At the r²SCAN+rVV10 level, Fm-3m YSb(100) on F-43m SiGe(110) (remark: this method failed a lab check: work of separation) shows a work of separation of 1.17 J/m².

At the r²SCAN+rVV10 with HSE06 band edges level, GeSe monolayer/In(101) (remark: this method failed a lab check: a barrier's change between two contacts, against spectra) shows an electron barrier of 0.709 eV and a hole barrier of 1.16 eV.

At the r²SCAN+rVV10 with HSE06 band edges level, P4mm BaTiO3(100) on top of P21/c Ca3WO6(001) shows a valence offset (film less substrate) of 0.636 eV and a conduction offset (film less substrate) of -0.699 eV.

According to r²SCAN with HSE06 band edges, CdSe(0001) with a TiN overlayer (remark: this method failed a lab check: a barrier's change between two contacts on one III–V crystal; this method failed a lab check: a barrier's change between two nitrides or other such compounds on Si or Ge) has an electron barrier of -0.249 eV and a hole barrier of 1.66 eV.

At the r²SCAN+rVV10 level, P63/mmc Ti(0001) on a F-43m BAs(111)B substrate shows a shortest distance across of 2.14 Å and an interface dipole of 0.113 eV.

At the r²SCAN+rVV10 with HSE06 band edges level, Pca21 ZrO2(110) on top of Ia-3 Y2O3(110) shows a valence offset (film less substrate) of 0.367 eV and a conduction offset (film less substrate) of 0.190 eV.

At the r2SCAN level, μ-phase Ta6Ni7 shows a volume of 14 Å³ per atom.

At the r²SCAN+rVV10 level, F-43m CdTe(111)B on a P63/mmc WS2(0001) substrate shows a work of separation of 0.200 J/m², a shortest distance across of 3.70 Å and an interface dipole of -0.0597 eV.